compound, case, theory, remark, stable charge with the Fermi level at the VBM of β-Ga2O3 [e], stable charge with the Fermi level at the CBM of β-Ga2O3 [e]
N on O's site near the interface of amorphous Al2O3 on β-Ga2O3(-201), "at a depth of 1.1 Å inside the β-Ga2O3, measured from interface 1", TASK, one site in one model; shallow levels aren't counted, 1, -1
near-interfacial V_O center in the SiO2 (amorphous)/β-Ga2O3(010) stack, "β-Ga2O3 side of interface 1, 5.3 Å deep, site bound to 3 Ga atoms", TASK, one site in one model; shallow levels aren't counted, 2, 0.00